Simulation summary

cluster of 2 Mn atoms on a WS2 monolayer, lowest form found, unreacted with the surface | DFT (PBEsol) (remark: the same calculation in r2SCAN+rVV10 missed its lab check; rests on an intact structure that is metastable against reacting with the surface; its magnetic state differs between methods) | binding energy per atom relative to isolated adatoms (positive = bound): 0.48 eV | energy required to detach a single atom from the cluster onto the bare surface as an isolated adatom: 0.95 eV
Ru in place of one Ti atom 4.2 Å below the TiN(100) surface | r²SCAN+rVV10 on rescaled rev-vdW-DF2 geometries (remark: the same calculation in rev-vdW-DF2 missed its lab check on pure metals) | Ru-for-Ti substitution energy vs. solid ruthenium and titanium: 5.33 eV
wurtzite ZnO (P63mc), Tc on Zn's site, charge +2, spin 1/2, about Cs symmetry, nucleus: Zn with 4 O at 1.97 to 2.02 Å, 3.42 Å from the atom with the most spin | r²SCAN on HSE06 geometries (remark: the ground state is unsure) | ⁶⁷Zn quadrupolar coupling constant C_Q: 6.51 MHz | atomic spin population (Voronoi partitioning): 0.005 electrons
amorphous SiO2 with 4.1 F per nm², etch step (*O)3SiF + H2O(g) → (*O)2SiF(OH) + *OH (H2O breaking the Si-O back bond), at the Si that starts bonded to F at 1.56, O at 1.61, O at 1.62 and O at 1.64 Å, whose 1.62 Å bond breaks, 1.45 nm² cell | r²SCAN+rVV10 (remark: this method missed its lab check on barriers; one patch of a glass that a learned potential made; one site of one small amorphous model; the surface is metastable, as it has a lower form) | intrinsic activation barrier (referenced to the adsorbed reactants): 1.23 eV | ΔE‡ measured from the separated reactants: 0.89 eV | reverse barrier: 1.91 eV | overall energy barrier (largest rise from any state to a later one): 1.23 eV
(100) germanium with a 2×1 dimer reconstruction and every dimer atom singly Br-terminated, etch step (*Ge)2(*GeBr)GeBr + HCl(g) → (*Ge)2GeBrCl + *GeHBr (HCl breaking the Ge-Ge dimer bond), 1.28 nm² cell | transition-state theory on HSE06-D3(BJ)//r²SCAN+rVV10 with a ωB97M-V cluster correction (remark: r2SCAN+rVV10 missed its lab check on barriers) | log₁₀[r(1 Torr, 25 °C)/s⁻¹] for reaction from the gas phase (r per free site): -29.6 | log₁₀[r(1 Torr, 250 °C)/s⁻¹] for reaction from the gas phase (r per free site): -15.6 | log₁₀[r(1 Torr, 600 °C)/s⁻¹] for reaction from the gas phase (r per free site): -8.0 | decadic logarithm of the barrier-crossing rate constant in s⁻¹ from the adsorbed state at 25 °C: -23.3 | decadic logarithm of the barrier-crossing rate constant in s⁻¹ from the adsorbed state at 250 °C: -8.4
Mn occupying the Al sublattice at the Σ9 (221)[1-10] symmetric tilt boundary of CsCl-structured NiAl, 1.35 solute atoms per nm² | PBEsol + Landauer transport (remark: the same calculation in r2SCAN missed its lab check on pure metals' clean boundaries; a lower structure may exist; what a magnetic solute adds depends strongly on the functional; may not be converged) | specific resistance of the spin-up channel: 2.16 fΩ m² | specific resistance for spin-down electrons: 2.21 fΩ m²
1L-NbOI2 (NbOI2-type), at +1% biaxial strain, relaxed from a polar start | DFT (PBEsol) (remark: the same calculation in r2SCAN+rVV10 missed its lab check) | δ_M along the M–O chain axis: 0.104 Å
reaction Co(iPr-amd)2* → Co(CH3CH(CH3)NC(CH2)NCH(CH3)CH3)(iPr-amd)* + H* on Si-terminated CoSi2(111) precovered with 6.1 H per nm², 1.49 nm² cell, iPr-amd: N,N'-diisopropylacetamidinate | harmonic transition-state theory on optB88-vdW//rev-vdW-DF2 (remark: the same calculation in rev-vdW-DF2 missed its lab check on clean surfaces' barriers; may be too fast, as any rise to the separated fragments isn't counted) | log10 of the forward rate constant in s⁻¹ at 200 °C: 4.9 | log10 of the forward rate constant in s⁻¹ at 300 °C: 6.2 | log10 of the forward rate constant in s⁻¹ at 400 °C: 7.2